{"compound": "La2MoN2O2", "space_group": "P-6m2", "system": "at 6 GPa", "method": "WC", "electronic density of states near the Fermi level (within about 0.2 eV) [states/eV per atom]": 0.305, "maximum local spin moment [Bohr magnetons]": 0.723}
{"compound": "C54 titanium disilicide", "space_group": "Fddd, no. 70", "system": "+2.4% strain applied along the [010] axis", "method": "PBE", "remark": "doubtful: the average over energy may be far from the value at the Fermi level itself, and can even change the other way", "electronic density of states near the Fermi level (within about 0.2 eV) [states/eV per atom]": 0.382}
{"compound": "In2Al2PAs3", "space_group": "R3m, no. 160", "system": "(11-20) biaxial strain, ε_∥ = -2.4%, ε_⊥ = 0", "method": "BLYP", "electronic density of states near the Fermi level (within about 0.2 eV) [states/eV per atom]": 0.422}
{"compound": "Pb3Ge2Si", "space_group": "P3m1, no. 156", "method": "PBEsol", "electronic density of states near the Fermi level (within about 0.2 eV) [states/eV per atom]": 0.159}